compound & case & functional & remark & result \\
\hline
reaction Ru(PhEt)(chd)* → Ru(chd)* + PhEt* on Ru(10-11) & PhEt: ethylbenzene, chd: 1,3-cyclohexadiene & harmonic transition-state theory on r2SCAN+rVV10//rev-vdW-DF2 & the same calculation in rev-vdW-DF2 missed its lab check on barriers; the path may rise further; only an estimate, as no saddle converged & log10 of the forward rate constant in s⁻¹ (200 °C) 4.9; log10 of the forward rate constant in s⁻¹ (300 °C) 6.3; log10 of the forward rate constant in s⁻¹ (400 °C) 7.3; log10 of the backward rate constant in s⁻¹ (300 °C, per site at unit coverages) -24.6; log10 of the reaction probability per collision from the gas (300 °C) 0.0 \\
bond-breaking step CH$_3$OH* → CH$_3$O* + H* on fluorine-precovered molybdenum (110), 7.1 F nm⁻² & lateral cell area: 1.12 nm² & harmonic transition-state theory on optB88-vdW//rev-vdW-DF2 & the same calculation in rev-vdW-DF2 missed its lab check on clean surfaces' barriers; the barrier may be too high, as the path starts above the reactants' lowest state; the layer rearranges into a higher form than its reference, and a lower one may exist & log10 of the forward rate constant in s⁻¹ (200 °C) 8.4; log10 of the forward rate constant in s⁻¹ (300 °C) 9.3; log10 of the forward rate constant in s⁻¹ (400 °C) 10.0; log10 of the backward rate constant in s⁻¹ (300 °C, per site at unit coverages) -1.2 \\
surface reaction CH$_3$NH$_2$* → CH$_2$NH$_2$* + H* on the Si-terminated MnP-type RhSi(011) surface (axes b < a < c) & - & harmonic transition-state theory on optB88-vdW//rev-vdW-DF2 & the same calculation in rev-vdW-DF2 missed its lab check on barriers & log10 of the forward rate constant in s⁻¹ (200 °C) -3.1; log10 of the forward rate constant in s⁻¹ (300 °C) -0.5; log10 of the forward rate constant in s⁻¹ (400 °C) 1.4; log10 of the backward rate constant in s⁻¹ (300 °C, per site at unit coverages) 4.0; log10 of the reaction probability per collision from the gas (300 °C) -5.2 \\
SiI$_2$N(C(CH$_3$)(NCH(CH$_3$)$_2$))(CH(CH$_3$)$_2$)* decomposition to SiI$_2$* and iPr-amd* on NiSi(111) with Ni/Si termination & iPr-amd: N,N'-diisopropylacetamidinate & harmonic transition-state theory on r2SCAN+rVV10//rev-vdW-DF2 & the same calculation in rev-vdW-DF2 missed its lab check on barriers; close to its periodic image, so may depend on the cell's size; further bonds break past the saddle & log10 of the forward rate constant in s⁻¹ (200 °C) 2.9; log10 of the forward rate constant in s⁻¹ (300 °C) 4.8; log10 of the forward rate constant in s⁻¹ (400 °C) 6.0 \\
surface reaction Ta(NH)I(ads) → Ta(HI)N(ads) on N-terminated ε-TaN(10-11) & - & harmonic transition-state theory on r2SCAN+rVV10//rev-vdW-DF2 & the same calculation in rev-vdW-DF2 missed its lab check on barriers; only an estimate, as no saddle converged & log10 of the forward rate constant in s⁻¹ (200 °C) -14.0; log10 of the forward rate constant in s⁻¹ (300 °C) -9.2; log10 of the forward rate constant in s⁻¹ (400 °C) -5.8; log10 of the backward rate constant in s⁻¹ (300 °C) 9.4 \\
bond-breaking step CHCHC* → CCHC* + H* on oxygen-precovered rhodium (111), 7.9 O nm⁻² & lateral cell area: 1.01 nm² & harmonic transition-state theory on rev-vdW-DF2 & this method missed its lab check on clean surfaces' barriers; the layer rearranges into a higher form than its reference, and a lower one may exist; the search may have missed a lower arrangement of the layer & log10 of the forward rate constant in s⁻¹ (200 °C) 3.3; log10 of the forward rate constant in s⁻¹ (300 °C) 5.0; log10 of the forward rate constant in s⁻¹ (400 °C) 6.2; log10 of the backward rate constant in s⁻¹ (300 °C, per site at unit coverages) 9.8 \\
elementary step cyclo[C(CHCH$_2$)CHCHCHCH]* → cyclo[C(CCH$_2$)CHCHCHCH]* + H* on the Al/Ir-terminated IrAl(110) surface & - & harmonic transition-state theory on rev-vdW-DF2 & this method missed its lab check on barriers & log10 of the forward rate constant in s⁻¹ (200 °C) 3.7; log10 of the forward rate constant in s⁻¹ (300 °C) 5.4; log10 of the forward rate constant in s⁻¹ (400 °C) 6.5; log10 of the backward rate constant in s⁻¹ (300 °C, per site at unit coverages) 7.2 \\
surface reaction SiBr$_2$I(a) → SiBr$_2$(a) + I(a) on the Si termination of TiSi(210) (unit cell axes b < c < a) & - & harmonic transition-state theory on r2SCAN+rVV10//rev-vdW-DF2 & the same calculation in rev-vdW-DF2 missed its lab check on barriers; no saddle, as the path falls straight to the products & log10 of the forward rate constant in s⁻¹ (200 °C) 12.3; log10 of the forward rate constant in s⁻¹ (300 °C) 12.4; log10 of the forward rate constant in s⁻¹ (400 °C) 12.5; log10 of the backward rate constant in s⁻¹ (300 °C, per site at unit coverages) 11.2 \\